{"formula": "amorphous Ga-Zn oxide (Ga:Zn = 1:2)", "case": "O atom (bonded to 4 Zn; 3.56 Å from the defect) at interstitial H (charge -1; as a hydroxyl; nearest metals Zn at 2.4 Å, Zn at 2.4 Å, Ga at 2.5 Å, Zn at 2.9 Å and Zn at 3.1 Å)", "xc": "LAK on r2SCAN geometries", "remark": "such values missed their lab check; a learned potential made the glass; metals trap two of the electrons, and in HSE06 such forms are almost never as stable as charge +1; includes a lasting rearrangement of the glass", "quadrupole coupling C_Q of ¹⁷O [MHz]": 2.35}
{"formula": "In-Ga-O in the amorphous phase (In:Ga at. ratio 2:1)", "case": "O atom (bonded to 3 In and 1 Ga; 2.57 Å from the defect) at interstitial H (charge +1; as a hydroxyl; nearest metals In at 2.4 Å, In at 2.4 Å, In at 3.0 Å, Ga at 3.1 Å and Ga at 3.1 Å)", "xc": "LAK on r2SCAN geometries", "remark": "such values missed their lab check; a learned potential made the glass", "quadrupole coupling C_Q of ¹⁷O [MHz]": -1.42}
{"formula": "In-Ga-O in the amorphous phase (In:Ga at. ratio 1:5)", "case": "O atom (bonded to 1 In and 2 Ga at 1.82 to 2.13 Å), undefected host, quenched structure no. 3", "xc": "HSE06 on r2SCAN geometries", "remark": "such values missed their lab check; a learned potential made the glass", "quadrupole coupling C_Q of ¹⁷O [MHz]": 5.65}
{"formula": "In-Zn-O in the amorphous phase (In:Zn at. ratio 1:2)", "case": "O atom (bonded to 4 Zn at 1.93 to 2.02 Å), undefected host, quenched structure no. 3", "xc": "DFT-r2SCAN", "remark": "such values missed their lab check; a learned potential made the glass", "quadrupole coupling C_Q of ¹⁷O [MHz]": 1.91, "field-gradient asymmetry η": 0.64}
{"formula": "amorphous In-Ga-Zn oxide (In:Ga:Zn = 2:1:3)", "case": "O atom (bonded to 1 In and 2 Ga; 3.34 Å from the defect) at interstitial H (charge +1; as a hydroxyl; nearest metals Ga at 2.4 Å, Zn at 2.6 Å, Zn at 2.7 Å, In at 2.7 Å and Ga at 3.0 Å)", "xc": "HSE06 on r2SCAN geometries", "remark": "such values missed their lab check; a learned potential made the glass", "quadrupole coupling C_Q of ¹⁷O [MHz]": 5.06}
{"formula": "In-Zn-O in the amorphous phase (In:Zn at. ratio 2:1)", "case": "O atom (bonded to 4 In at 2.07 to 2.30 Å), undefected host, quenched structure no. 3", "xc": "DFT-r2SCAN", "remark": "such values missed their lab check; a learned potential made the glass", "quadrupole coupling C_Q of ¹⁷O [MHz]": -2.69, "field-gradient asymmetry η": 0.59}
{"formula": "amorphous In-Ga-Zn oxide (In:Ga:Zn = 2:3:1)", "case": "O atom (bonded to 1 In and 2 Ga; 2.70 Å from the defect) at an O vacancy holding one H (charge +1; as H on metal; the missing O was bonded to 2 In and 2 Ga; nearest metals Ga at 1.9 Å, In at 2.3 Å, Ga at 2.5 Å, In at 2.8 Å and Ga at 3.6 Å)", "xc": "DFT-r2SCAN", "remark": "such values missed their lab check; a learned potential made the glass", "quadrupole coupling C_Q of ¹⁷O [MHz]": 3.41, "field-gradient asymmetry η": 0.56}
{"formula": "amorphous phase of In-Ga-Zn-O with 5:1:6 cation stoichiometry", "case": "O atom (bonded to 2 In and 1 Zn; 3.56 Å from the defect) at interstitial H (charge +1; as a hydroxyl; nearest metals Ga at 2.4 Å, In at 2.6 Å, Zn at 2.9 Å, In at 3.1 Å and In at 3.2 Å)", "xc": "DFT-r2SCAN", "remark": "such values missed their lab check; a learned potential made the glass", "quadrupole coupling C_Q of ¹⁷O [MHz]": 4.69, "field-gradient asymmetry η": 0.55}
{"formula": "amorphous Ga2O3", "case": "O atom (bonded to 4 Ga at 1.93 to 2.20 Å), defect-free, quenched sample 8", "xc": "HSE06 on r2SCAN geometries", "remark": "such values missed their lab check; a learned potential made the glass", "quadrupole coupling C_Q of ¹⁷O [MHz]": -2.33}
{"formula": "amorphous phase of In-Ga-Zn-O with 10:1:1 cation stoichiometry", "case": "O atom (bonded to 2 In and 1 Ga; to 3 In and 1 Ga without the defect; 2.37 Å from the defect) at an O vacancy (charge +2; the missing O was bonded to 2 In and 1 Ga; nearest metals Ga at 2.1 Å, In at 2.4 Å, In at 2.4 Å, Zn at 2.9 Å and In at 3.5 Å)", "xc": "LAK on r2SCAN geometries", "remark": "such values missed their lab check; a learned potential made the glass", "quadrupole coupling C_Q of ¹⁷O [MHz]": 4.55}
{"formula": "amorphous Ga-Zn oxide (Ga:Zn = 1:1)", "case": "O atom (neighbours Ga at 1.83 Å (which has 4 O), Ga at 1.85 Å (3 O), Zn at 1.99 Å (4 O); 3.44 Å from the defect) at an O vacancy holding one H (charge -1; as H on metal; the missing O was bonded to 2 Ga and 1 Zn; nearest metals Ga at 1.4 Å, Ga at 2.0 Å, Zn at 2.0 Å, Ga at 3.3 Å and Ga at 3.5 Å)", "xc": "LAK on r2SCAN geometries", "remark": "such values missed their lab check; a learned potential made the glass; metals trap two of the electrons; includes a lasting rearrangement of the glass", "quadrupole coupling C_Q of ¹⁷O [MHz]": 3.62, "field-gradient asymmetry η": 0.19}
{"formula": "amorphous phase of In-Ga-Zn-O with 1:3:6 cation stoichiometry", "case": "O atom (bonded to 2 Ga and 1 Zn at 1.85 to 1.96 Å), undefected host, quenched structure no. 8", "xc": "DFT-r2SCAN", "remark": "such values missed their lab check; a learned potential made the glass", "quadrupole coupling C_Q of ¹⁷O [MHz]": 4.95, "field-gradient asymmetry η": 0.68}
{"formula": "amorphous phase of In-Ga-Zn-O with 1:4:1 cation stoichiometry", "case": "O atom (bonded to 3 Ga and 1 Zn at 1.84 to 2.19 Å), undefected host, quenched structure no. 4", "xc": "DFT-r2SCAN", "remark": "such values missed their lab check; a learned potential made the glass", "quadrupole coupling C_Q of ¹⁷O [MHz]": 3.46, "field-gradient asymmetry η": 0.73}
{"formula": "amorphous phase of In-Ga-Zn-O with 1:2:1 cation stoichiometry", "case": "O atom (bonded to 4 In; 3.53 Å from the defect) at interstitial H (charge -1; as a hydroxyl; nearest metals Zn at 2.3 Å, Ga at 2.6 Å, In at 2.7 Å, In at 2.7 Å and In at 2.8 Å)", "xc": "LAK on r2SCAN geometries", "remark": "such values missed their lab check; a learned potential made the glass; metals trap two of the electrons, and in HSE06 such forms are almost never as stable as charge +1; includes a lasting rearrangement of the glass", "quadrupole coupling C_Q of ¹⁷O [MHz]": -1.73}
{"formula": "Ga-Zn-O in the amorphous phase (Ga:Zn at. ratio 5:1)", "case": "O atom (bonded to 3 Ga; 3.32 Å from the defect) at an O vacancy (charge 0; the missing O was bonded to 3 Ga; nearest metals Ga at 1.5 Å, Ga at 1.5 Å, Ga at 2.0 Å, Ga at 3.2 Å and Zn at 3.3 Å)", "xc": "LAK on r2SCAN geometries", "remark": "such values missed their lab check; a learned potential made the glass", "quadrupole coupling C_Q of ¹⁷O [MHz]": 5.92}
{"formula": "amorphous In-Ga oxide (In:Ga = 3:1)", "case": "O atom (bonded to 2 In and 2 Ga at 1.93 to 2.27 Å), defect-free, quenched sample 8", "xc": "DFT-r2SCAN", "remark": "such values missed their lab check; a learned potential made the glass", "quadrupole coupling C_Q of ¹⁷O [MHz]": 1.03, "field-gradient asymmetry η": 0.59}
{"formula": "amorphous Ga-Zn oxide (Ga:Zn = 1:5)", "case": "O atom (bonded to 4 Zn at 1.96 to 2.03 Å), defect-free, quenched sample 4", "xc": "HSE06 on r2SCAN geometries", "remark": "such values missed their lab check; a learned potential made the glass", "quadrupole coupling C_Q of ¹⁷O [MHz]": 3.54}
{"formula": "In-Ga-O in the amorphous phase (In:Ga at. ratio 1:1)", "case": "O atom (bonded to 1 In and 2 Ga; 2.49 Å from the defect) at an O vacancy holding two H (charge 0; as two H on metals; the missing O was bonded to 3 Ga; nearest metals Ga at 1.6 Å, Ga at 2.1 Å, Ga at 2.4 Å, In at 3.3 Å and Ga at 3.4 Å)", "xc": "DFT-r2SCAN", "remark": "such values missed their lab check; a learned potential made the glass; includes a lasting rearrangement of the glass", "quadrupole coupling C_Q of ¹⁷O [MHz]": 5.87, "field-gradient asymmetry η": 0.29}
{"formula": "amorphous In-Ga-Zn oxide (In:Ga:Zn = 2:1:2)", "case": "O atom (bonded to 1 In and 2 Zn; to 1 In and 3 Zn without the defect; 3.13 Å from the defect) at an O vacancy (charge 0; the missing O was bonded to 1 Ga and 3 Zn; nearest metals Zn at 1.2 Å, Ga at 1.9 Å, Zn at 2.3 Å, Zn at 2.6 Å and Zn at 3.6 Å)", "xc": "HSE06 on r2SCAN geometries", "remark": "such values missed their lab check; a learned potential made the glass", "quadrupole coupling C_Q of ¹⁷O [MHz]": 4.50}
{"formula": "amorphous phase of In-Ga-Zn-O with 1:1:2 cation stoichiometry", "case": "O atom (bonded to 1 Ga and 3 Zn at 1.85 to 2.15 Å), undefected host, quenched structure no. 8", "xc": "DFT-r2SCAN", "remark": "such values missed their lab check; a learned potential made the glass", "quadrupole coupling C_Q of ¹⁷O [MHz]": 2.67, "field-gradient asymmetry η": 0.59}
{"formula": "amorphous phase of In-Ga-Zn-O with 3:1:1 cation stoichiometry", "case": "O atom (bonded to 4 In at 2.08 to 2.36 Å), undefected host, quenched structure no. 7", "xc": "DFT-r2SCAN", "remark": "such values missed their lab check; a learned potential made the glass", "quadrupole coupling C_Q of ¹⁷O [MHz]": -2.02, "field-gradient asymmetry η": 0.12}
{"formula": "amorphous phase of In-Ga-Zn-O with 4:1:1 cation stoichiometry", "case": "O atom (bonded to 3 In and 1 Zn; 2.77 Å from the defect) at an O vacancy (charge 0; the missing O was bonded to 4 In; nearest metals In at 1.8 Å, In at 2.1 Å, In at 2.2 Å, In at 2.8 Å and In at 3.5 Å)", "xc": "DFT-r2SCAN", "remark": "such values missed their lab check; a learned potential made the glass; includes a lasting rearrangement of the glass", "quadrupole coupling C_Q of ¹⁷O [MHz]": -1.86, "field-gradient asymmetry η": 0.43}
{"formula": "amorphous phase of In-Ga-Zn-O with 3:2:1 cation stoichiometry", "case": "O atom (bonded to 2 In and 1 Ga; 2.35 Å from the defect) at an O vacancy holding one H (charge -1; as H on metal; the missing O was bonded to 1 In and 2 Ga; nearest metals Ga at 1.8 Å, In at 2.4 Å, Ga at 2.8 Å, In at 3.4 Å and Ga at 3.5 Å)", "xc": "LAK on r2SCAN geometries", "remark": "such values missed their lab check; a learned potential made the glass; it may ionize in a larger cell; metals trap two of the electrons, and in HSE06 such forms are almost never as stable as charge +1", "quadrupole coupling C_Q of ¹⁷O [MHz]": 5.53}
{"formula": "amorphous In-Ga-Zn oxide (In:Ga:Zn = 1:3:2)", "case": "O atom (bonded to 1 In and 2 Zn; 2.88 Å from the defect) at interstitial H (charge +1; as a hydroxyl; nearest metals Ga at 2.4 Å, Zn at 2.6 Å, Ga at 2.7 Å, Ga at 2.9 Å and Zn at 3.0 Å)", "xc": "HSE06 on r2SCAN geometries", "remark": "such values missed their lab check; a learned potential made the glass", "quadrupole coupling C_Q of ¹⁷O [MHz]": 4.25}